Computed values

1. C on Si's site near the interface of nitrided SiO2 on 4H-SiC(11-20), 6.8 Å into the 4H-SiC from interface 1, at a site bonded to 4 C: DFT (r2SCAN) (remark: one site in one model; the same calculation in HSE06 missed its lab check) effective correlation energy U (charge 0) 4.14 eV